Computed values

We ran DFT-r2SCAN on Ge50S34Se16 glass (remark: a learned potential made the glass) and found that its static dielectric constant is 17.3. When Sb49S27Se24 glass is calculated with r2SCAN+rVV10 (remark: a learned potential made the glass), the density is 4.898 g/cm³, the Young's modulus is 20.8 GPa, the mean coordination is 2.58, the mean bond length is 2.629 Å and the formation energy is -0.139 eV/atom. We ran DFT-r2SCAN on amorphous Si51Al25Y24 oxide (remark: a learned potential made the glass) and found that its static dielectric constant is 7.71. When Nb2O5-doped TiO2 glass (5.3 mol% Nb2O5) is calculated with DFT-r2SCAN (remark: a learned potential made the glass), the static dielectric constant is 32.8.